Calculated properties

Compound  Symmetry  Case  Method  Remark  Result  measured
wurtzite AlN  P6<sub>3</sub>mc  -  HSE06@PBE  -  calculated energy gap 5.54 eV  band gap 6.2 eV (wurtzite, 300 K, direct)
Al<sub>3</sub>In<sub>2</sub>GaSe<sub>6</sub>  -  2D sheet  r2SCAN  doubtful  VBM depth below vacuum 5.98 eV  -
β-Sn<sub>3</sub>N<sub>4</sub>(0001) surface  -  5.2 Å film  LDA  doubtful: it includes the strain energy of another functional's geometry  surface formation energy 1.90 J/m2  -
CuPt-ordered GaP<sub>0.5</sub>As<sub>0.5</sub>(11-20) surface  -  3.9 Å film  HSEsol  -  calculated minimum direct band gap 2.619 eV  GaP0.5As0.5 (alloy, F-43m): smallest direct gap 2.04 eV (polycrystal, 1e+17 carriers per cm³, 300 K, electroreflectance)
TiHfCN(1 1 0) surface  P4/mmm  9.0 Å film  PBEsol  -  work function Φ 3.33 eV  -
ScInO3  R-3  (10-11) surface, 13.2 Å film  HSE06  -  VBM depth below vacuum 7.02 eV  -
zinc-blende ZnS(1 1 0) surface  -  7.7 Å film  PBE  -  average nearest-neighbor distance 2.297 Å; height difference between the highest and lowest nuclei in the film 6.071 Å; smallest interatomic separation 2.280 Å  -
B1 TiC  -  N<sub>C</sub>, 1 in 16  SevenNet-l3i5 (machine-learned potential)  -  substitution energy -2.08 eV  -